DFT results

According to r²SCAN, YIrGe$_2$ [Immm] has a reflectivity (450 nm) of 44 %, a reflectivity (550 nm) of 43 %, a reflectivity (633 nm) of 42 % and a reflectivity (650 nm) of 41 %.